{"formula": "nickel arsenide (Ni2As)", "sg": "Fm-3m, #225", "xc": "MACE-MPA-0 (machine-learned potential)", "formation energy [eV/atom]": -0.2}
{"formula": "intermetallic Co2PtNiAl4", "sg": "R-3m, #166", "xc": "PBEsol", "mean density of states in a window of roughly ±0.4 eV centred on E_F [states/eV per atom]": 0.554, "spin polarisation near the Fermi level [%]": -12.38, "largest single-site spin moment (m_max) [μB]": 0.403}
{"formula": "Rb2GeCl4Br2", "sg": "I4/mmm, #139", "xc": "HSE06", "theoretical width of the largest electronic gap close to E_F [eV]": 2.620, "theoretical electronic gap between occupied and empty levels [eV]": 2.618}
{"formula": "vanadium dioxide", "sg": "Cmcm, #63", "case": "(110) face, 4.7 Å film", "xc": "HSE06", "ionization potential [eV]": 7.4}